DFT results

Task: estimate the DFT (PBE) result for WP (P-6m2) (at 10 GPa).
Answer: length of lattice vector a 3.192 angstrom, c-axis lattice parameter 3.191 angstrom, density 12.67 g/cm3, nearest-neighbor distance averaged over all atoms 2.438 angstrom and mean distance d<sub>avg</sub> of the 6 nearest atoms from the W site 2.438 angstrom
When WP (Pnma) at ambient pressure is measured, the density is 12.4 g/cm³.

Task: estimate the DFT (PBEsol) result for MnTe (Cmcm, #63) (biaxial ε<sub>∥</sub> = +4.5%, (001) plane).
Answer: density of electronic states g(E) within roughly 0.4 eV on either side of the Fermi level 0.613 states/eV per atom, maximum atom-resolved spin moment 3.726 Bohr magnetons, strain-induced change in total energy 22.07 meV/atom and average in-plane normal stress (+ tensile, − compressive) 3.795 GPa
Experimentally, unstrained MnTe (NiAs type, P63/mmc) has an ordered moment of 5 μB (for Mn).

Task: estimate the DFT (PBE) result for cubic BaTiO<sub>3</sub> (Pm-3m, #221) (biaxial ε<sub>∥</sub> = -2%, (111) plane).
Answer: harmonic average of the effective mass of holes over crystal directions 1.142 m_e, strain-induced change in total energy 12.93 meV/atom and average in-plane normal stress (+ tensile, − compressive) -7.840 GPa

Task: estimate the DFT (LDA) result for K2PtSeS (Pmmm) (-0.8% biaxial strain in the (001) plane).
Answer: lowest zone-center optical phonon frequency (negative if imaginary) 38.08 cm⁻¹